{"compound": "WS₃", "space_group": "P4/ncc", "method": "r2SCAN", "computed maximum gap around the Fermi energy [eV]": 1.030, "computed gap between the highest occupied and lowest unoccupied levels [eV]": 1.030}
{"compound": "InGa₄Al₃Sb₈", "space_group": "Pm", "method": "PBE", "remark": "doubtful: it includes the strain energy of another functional's geometry", "formation energy [eV atom⁻¹]": -0.15}
{"compound": "MoC", "space_group": "P6₃/mmc", "system": "(101̄0) face, 10.1-Å-thick slab", "method": "SevenNet-0 (machine-learned potential)", "surface energy [J/m²]": 2.16}
{"compound": "Hf₃ZrMoWN₆", "space_group": "R3", "method": "SevenNet-0 (machine-learned potential)", "formation energy [eV atom⁻¹]": -1.06}
{"compound": "Ti", "space_group": "P6/mmm", "system": "(11-20) surface, 9.0 Å film", "lab value": "Ti (P63/mmc): work function 4.14 eV (contact potential)", "method": "PBE", "workfunction [eV]": 3.76}
{"compound": "ordered Mg₀.₅Hg₀.₅Se", "space_group": "R3m", "system": "(112̄0) face, 10.7-Å-thick slab", "method": "r²SCAN+D3(BJ)", "CBM depth below vacuum [eV]": 4.44}
{"compound": "Ta₃TiSi₈", "space_group": "C222", "system": "As-for-Si substitution (AsSi) (next to 5 Si, 3 Ta and 2 Ti), 12.5% As-doped", "method": "LAK", "density of states within about 0.4 eV of the Fermi energy [states/eV per atom]": 0.256}
{"compound": "Hf₄Nb₂CN₅", "space_group": "P3m1", "method": "SevenNet-l3i5 (machine-learned potential)", "bulk elastic modulus [GPa]": 274}
{"compound": "ordered Hf₀.₅Zr₀.₅Si", "space_group": "Pmn2₁", "method": "PBEsol", "average volume per atom [A^3/atom]": 17.0}
{"compound": "Ti₂GeO₆", "space_group": "C222", "method": "SevenNet-l3i5+D3(BJ) (machine-learned potential)", "formation energy [eV atom⁻¹]": -2.49}
{"compound": "GaAs", "system": "(110)-oriented film, ~8 Å thick, outermost As replaced by Sb", "method": "PBEsol", "CBM depth below vacuum [eV]": 3.98}
{"compound": "beta-tin Si", "space_group": "I41/amd", "system": "(110) surface, 11.9 Å film", "method": "SCC-DFTB (tight binding)", "remark": "doubtful: the k-mesh, or the interpolation on it, may be too coarse", "density of states within about 0.2 eV of the Fermi energy [states/eV per atom]": 0.415}